{"formula": "monoclinic ZrO2", "case": "missing Zr atom", "xc": "HSE06", "remark": "the host may rearrange around v_Zr(0); the host may rearrange around v_Zr(-1); v_Zr can rearrange into a lower defect", "acceptor ionization energy (-1/0) [eV]": 1.96, "(-1/0) thermodynamic transition level below the conduction band edge [eV]": 3.24}
{"formula": "defect chalcopyrite CdAl2Te4", "sg": "I-4", "case": "Li on Cd's site, in the growth that favours it most", "xc": "r2SCAN+rVV10 with HSE06 band edges", "remark": "further charges may be stable", "formation energy (charge 0, Fermi level at VBM) [eV]": 0.81, "formation energy (charge -1, Fermi level at VBM) [eV]": 1.21}
{"formula": "monoclinic Gd3CI3 (100)", "sg": "P2_1/m", "case": "2 I termination above Gd, from the bulk band edges", "xc": "r2SCAN+rVV10", "ionization potential [eV]": 3.28}
{"formula": "diamond-cubic Ge", "sg": "Fd-3m", "case": "substitutional Sb dopant complexed with a substitutional Sn dopant", "xc": "HSE06", "binding energy (energy released on pairing) for Fermi level at the valence band maximum [eV]": 0.00, "binding energy (energy released on pairing) for Fermi level in the middle of the gap [eV]": 0.00, "binding energy (energy released on pairing) for Fermi level at the conduction band minimum [eV]": 0.00, "binding energy (energy released on pairing) for neutral defects [eV]": 0.00}